Crystal; Symmetry; Method; Remark; Energy of mixing from BiVO4 and SbVO4 in the P4/nbm structure [meV/atom]
BiSbV2O8; P422, tetragonal; DFT-PBEsol; doubtful: the cell and its end members may not have kept one structure; 3.749